Simulation summary

corundum (alumina), substitutional carbon impurity at the oxygen site, charge +1, spin 1/2, about C1 symmetry, nucleus: C with 1 O at 1.56 Å and 3 Al at 1.94 to 2.06 Å, part of the defect and with the most spin | r2SCAN on HSE06 geometries (remark: this charge is never the stable one) | spin-up minus spin-down electron count in the atom's Voronoi cell: 0.675 electrons
B-doped wurtzite GaN with B on 4.17% of cation sites, (0001) thin film under -1% biaxial strain, one quasirandom Ga₄₆B₂N₄₈ supercell | DFT-PBEsol (remark: not checked against measurements) | longitudinal wave velocity along the c axis at constant electric displacement: 8.21 km s⁻¹
diamond cubic Si [Fd-3m], Mg on Si's site, charge +1, spin 3/2, about Td symmetry, nucleus: Si with 4 Si at 2.35 to 2.36 Å, 5.93 Å from the atom with the most spin, mean of 12 alike | DFT-HSE06 | spin-up minus spin-down electron count in the atom's Voronoi cell: 0.036 electrons | spin-up minus spin-down s occupation in the atom's PAW sphere: 0.002 electrons | integrated p spin density inside the atomic PAW sphere: 0.015 electrons | d-orbital spin population in the atom's PAW sphere: 0.001 electrons
a-InZnO (In:Zn = 1:5), O atom (bonded to 4 Zn; 2.64 Å from the defect) at an O vacancy (charge 0; the missing O was bonded to 1 In and 3 Zn; nearest metals Zn at 1.7 Å, Zn at 1.8 Å, Zn at 2.1 Å, In at 2.2 Å and Zn at 2.9 Å) | HSE06 on r2SCAN geometries (remark: such values missed their lab check; a learned potential made the glass; it may ionize in a larger cell) | C_Q (e²qQ/h) of ¹⁷O: 2.85 MHz
wurtzite AlN with Sr on 4.17% of the cation sites and Zr on 4.17% of the cation sites, stress-free, one quasi-random Al44Sr2Zr2N48 cell | DFT-PBEsol (remark: the same calculation in r2SCAN+rVV10 missed its lab check) | ε∞ perpendicular to c: 4.88 | out-of-plane optical dielectric constant (parallel to c): 5.11
cubic ruthenium (Ru) [Fm-3m, no. 225], P_Ru at the ISF on the (111) plane | r2SCAN (VASP) | defect relaxation volume away from the fault, in the bulk-like region: -1.0 Å^3
methylated amorphous SiO2 (a model of SiOCH), with 2.8 Si-CH3 and 1.4 OH per nm², carrying the product of Ru(chd)(CO)3 → Ru(chd)(CO)2* + CO, reaction Ru(chd)(CO)2* + H2 → RuH(CO)2(chd·H)* (and then RuC8H10O2 leaves to the gas), 1.45 nm² supercell, gas pressure 10 Pa | transition-state theory on r2SCAN+rVV10 (remark: not checked against measurements; one patch of a glass that a learned potential made; the slab may have a lower form) | lg(A/s⁻¹) for the forward reaction of the adsorbed reactant, T = 250 °C: 9.8 | common logarithm of the forward reaction rate coefficient (per second, from the adsorbed state) at 250 °C: 6.5
the third transition state in the aqueous cleavage of the Ge-Si bond of Ge(SiH3)(OH)2-SiH3 (a cluster model of SiGe) by water (helped by F⁻), 3 further explicit waters, etchant at 1 mol/L, associative path; at this point: 2 H transfers | B3LYP-D4/C-PCM | Ge–Si distance to the leaving group: 4.320 Å | imaginary-mode frequency νi (magnitude): 720 cm⁻¹
cubic tantalum (Ta) [Im-3m, no. 229], stretched along [221], otherwise unconstrained | RPBE | σ_true (tension, ε = 1%): 1.80 GPa | σ_true (tension, ε = 2.5%): 4.52 GPa | σ_true (tension, ε = 5%): 8.44 GPa | σ_true (tension, ε = 7.5%): 10.9 GPa | σ_true (tension, ε = 10%): 12.4 GPa | σ_true (tension, ε = 12.5%): 14.7 GPa
w-AlN with 18.8% Zr and 6.25% compensating vacancies on the cation sublattice, fully relaxed, one Al₃₆Zr₉N₄₈ SQS, uniform switching through the layered hexagonal (P6_3/mmc) structure | r2SCAN+rVV10 | volume per cation site (TS): 21.35 Å^3 | c/a ratio at the transition state: 1.278 | calculated band-gap energy (at the transition state): 2.1 eV
a-GaZnO (Ga:Zn = 5:1), Ga atom (neighbours O at 1.84, 1.85, 1.85 and 1.96 Å; nearest metal Ga at 3.04 Å; 4.51 Å from the defect) at an O vacancy (charge +1; the missing O was bonded to 3 Ga; nearest metals Ga at 1.6 Å, Ga at 2.0 Å, Ga at 2.1 Å, Zn at 3.1 Å and Ga at 3.1 Å) | LAK on r2SCAN geometries (remark: not checked against measurements; a learned potential made the glass; the isotropic part lacks core polarization; this form is never the stable one in HSE06) | ⁶⁹Ga isotropic HFC constant: 108 MHz | principal value of A(⁶⁹Ga) with the smallest magnitude: 105 MHz | gallium-69 principal hyperfine parameter A of intermediate magnitude: 105 MHz | principal ⁶⁹Ga HFCC (largest in magnitude): 114 MHz
layered hexagonal Al₀.₇₅Sc₀.₂₅N (layers constrained to be planar) doped with 12.5% Zn on the cation sublattice and charge-compensated by 4.17% vacancies on the N sublattice, σ = 0, single SQS configuration, Al₃₀Sc₁₂Zn₆N₄₆ | r2SCAN+rVV10 | CN_eff(N): 4.4 | average bond length of N: 1.993 Å
free-standing (100) slab of polar orthorhombic (Pca21) ZrO₂ with 6 cation layers, Al-doped in the second cation plane, 2 Zr replaced and 1 O removed per 1×2 cell of 51 Å², no adsorbates, polar axis c | one-shot HSE06 on r2SCAN+rVV10 orbitals and geometries (remark: not checked against measurements; the doped film is only metastable) | solution energy relative to corundum and monoclinic ZrO₂: 0.724 eV per Al
a-InZnO (In:Zn = 2:1), In atom (neighbours O at 2.13, 2.16, 2.18, 2.27, 2.28 and 2.31 Å; nearest metal Zn at 3.08 Å; 5.89 Å from the defect) at an O vacancy (charge +1; the missing O was bonded to 2 In and 1 Zn; nearest metals Zn at 2.0 Å, In at 2.0 Å, In at 2.0 Å, In at 3.6 Å and Zn at 3.6 Å) | LAK on r2SCAN geometries (remark: not checked against measurements; a learned potential made the glass; the structure isn't a minimum in HSE06; it may ionize in a larger cell; the isotropic part lacks core polarization; this form is never the stable one in HSE06) | A_iso(¹¹⁵In): 41.5 MHz | ¹¹⁵In hyperfine interaction along the principal axis of weakest coupling: 39.6 MHz | ¹¹⁵In HFCC (intermediate-magnitude principal component): 39.9 MHz | ¹¹⁵In hyperfine coupling tensor principal component (largest in magnitude): 45.1 MHz
amorphous InGaZnO4 of low density (5.24 g/cm³), In atom (neighbours O at 2.14, 2.18, 2.22, 2.23, 2.27 and 2.51 Å; nearest metal Ga at 2.97 Å; 5.29 Å from the defect) at an O vacancy (charge +1; the missing O was bonded to 1 Ga and 2 Zn; nearest metals Ga at 1.8 Å, Zn at 2.0 Å, Zn at 2.2 Å, Zn at 3.0 Å and Ga at 3.6 Å) | LAK on r2SCAN geometries (remark: a learned potential made the glass; this form is never the stable one in HSE06) | s-like net spin within the atom's PAW radius: 0.002 electrons | p component of the local spin magnetization in the PAW sphere: 0.000 electrons | d-orbital spin population in the atom's PAW sphere: 0.000 electrons
bare NiAl(110), surface Al atom (bonded to 6 Ni and 3 Al, and to Cl of the adsorbate; 0.2 Å above the adsorbate-free surface's top heavy atom) beside reacted GaCl3 (split into Cl2Ga (on Al and Ni) and Cl (on Al and Ni)), coverage 1.08 per nm² | r2SCAN ΔSCF on r2SCAN+rVV10 geometries (remark: its lab check passed, but had no case like this; other products may be lower) | XPS chemical shift of Al 2p3/2 from the substrate component: 0.51 eV | initial-state Al 2p3/2 chemical shift referenced to the substrate signal: 0.62 eV | Al 2p3/2 final-state shift vs. the substrate line: -0.11 eV
missing O atom near the interface of Al₂O₃ with 4H-SiC(0001), 4.3 Å into the amorphous Al2O3 from interface 2, the C face, (000-1), of 4H-SiC against Al2O3, at a site bonded to 3 Al, Fermi level at the VBM of 4H-SiC, against O2 molecules | HISS (remark: one site in one model; not converged with the cell's size; a lower structure may be missing; not checked against measurements) | formation energy of the defect with charge q = +2: 2.14 eV
SiMe3(NMe2) adsorbed on bare Cu(100), coverage 0.99 per nm², intact | vdW-DF2 (remark: the same calculation in r2SCAN+rVV10 missed its lab check) | adsorption energy, defined as E(adsorbate/surface) − E(surface) − E(free adsorbate): -0.61 eV
hydroxylated monoclinic HfO2(-111), with 2.3 terminal OH and 2.3 bridging OH per nm², Cl atom (in Cl4Mo; bonded to Mo, and to Hf of the surface; Cl-Mo 2.61 Å, Cl-surface Hf 2.57 Å) of the adsorbed product of the step O-H* + MoCl5 → O-MoCl4* + HCl, coverage 0.76 per nm² | PBEsol ΔSCF on r2SCAN+rVV10 geometries (remark: not checked against measurements; the product may have lower forms) | Cl 2p3/2 core-level shift (CLS) from the line of Cl bound to H in gas-phase HCl: -3.97 eV
gas-phase dissociative ionization e⁻ + BMe2(NMe3) → BMe2⁺ + NMe3 + 2 e⁻ | r2SCAN-D4//ωB97X-D3(BJ) (remark: not checked against measurements) | thermodynamic energy threshold E_thr at 0 K: 7.14 eV
the Si adatom on Ni/Si-terminated MnP-type NiSi(010), ideal cut | RPBE (remark: the same calculation in r2SCAN missed its lab check on pure metals' adatoms; its lowest form is Si on Ni's site plus Ni adatom; this ideal face wouldn't be stable in equilibrium) | Em∥, migration barrier in the [100] direction: 0.54 eV | Em along [100] (from the lowest metastable state on the path): 0.37 eV | migration barrier perpendicular to [100]: 0.86 eV | relative saddle energy (path ⊥ [100], unreconstructed defect taken as zero): 0.70 eV
elementary step OSiO* + * → SiO* + O* on Ir(211) | optB88-vdW//rev-vdW-DF2 (remark: not checked against measurements) | reaction energy at infinite separation of the adsorbed species: -0.12 eV
4H-SiC [P63mc], B on Si's site next to a vacancy of Si, on the hexagonal site of Si and the hexagonal site of Si, net spin 1 μB at charge 0 and 0 μB at charge -1 | DFT-r2SCAN (remark: the same atoms are lower as another defect; may be a broken-symmetry spin state; the spin is unsure; such energies were too low in their lab check) | vertical transition energy for radiative electron capture, initial charge state 0: 1.55 eV | E_abs for electron photoemission to the conduction band from q = -1 (vertical): 2.30 eV | classical (Franck-Condon) emission energy for radiative hole capture at charge -1: 0.30 eV | optical ionization energy (vertical) for hole detrapping from charge 0: 1.06 eV
cubic aluminum (Al) [Fm-3m, no. 225], gallium substitutional | DFT-PBEsol (remark: this method missed its lab check) | ΔEf at a hydrostatic volume change ΔV/V0 = -1.5%: 6 meV | ΔEf at a hydrostatic volume change ΔV/V0 = +1.5%: -6 meV | change in defect formation energy at -2% biaxial strain in the (111) plane: 4 meV | change in defect formation energy at +2% biaxial strain in the (111) plane: -12 meV | change in defect formation energy at -1% strain under uniaxial stress along [100]: 1 meV | change in defect formation energy at +1% strain under uniaxial stress along [100]: -1 meV